Crystal	System	Functional	Remark	Em into a neighbouring V_Ru [eV]
Ru-site La in amorphous Ru70Ta30	site average	r²SCAN	not checked against measurements; a learned potential made the glass; only 1 site gave a value; sites were chosen for an easy hop of the host's atom	0.24